| Crystal | Symmetry | Case | Functional | Volume [Å³/atom] |
|---|---|---|---|---|
| InTiHfN | P-3m1, No. 164 | - | r²SCAN | 16 |
| Zn2AlSrSi2 | P-3m1, No. 164 | - | LDA | 18 |
| FeSr2O2F2 | I4/mmm, No. 139 | uniaxial strain ε = -2.4% along [110] | HSE | 15 |
| Cu2GeS3 | Imm2, No. 44 | - | vdW-DF-cx | 19 |
| Pb2BaN2 | P-3m1, No. 164 | - | BEEF-vdW | 24 |
| Mg3ZrPd4 | P4/mmm | - | HSE | 17 |
| Ag2SeS | Cm, No. 8 | - | AM05 | 20 |
| Fe2CuIO6 | R3, No. 146 | - | HSE | 12 |